First-principles data

1. Si adatom on Ni/Si-terminated δ-Ni2Si(001), unreconstructed surface, lowest-energy termination: PBEsol + transition-state theory with r2SCAN vibrations (remark: the same calculation in r2SCAN missed its lab check on pure metals' adatoms; its lowest form is Si on Ni's site plus Ni adatom; this ideal face wouldn't be stable in equilibrium) log10[Dd (cm²/s)] across [010] at T = 300 °C -8.8, log10 of the surface diffusion coefficient for mass transport times layer thickness, δD_s in cm³/s, at 100 °C across [010] for the stoichiometric crystal -31.5, log10 of the surface diffusion coefficient for mass transport times layer thickness, δD_s in cm³/s, at 300 °C across [010] for the stoichiometric crystal -23.8, log10 of the surface diffusion coefficient for mass transport times layer thickness, δD_s in cm³/s, at 400 °C across [010] for the stoichiometric crystal -21.6
2. WSi2 (tungsten disilicide) (I4/mmm), W self-interstitial: PBEsol + transition-state theory with r2SCAN vibrations (remark: the same calculation in r2SCAN missed its lab check on diffusion in compounds; its lowest form is W on Si's site plus Si interstitial; a lower path may exist) log10 D_defect (cm²/s) at 300 °C, in-plane (⊥ c) -15.3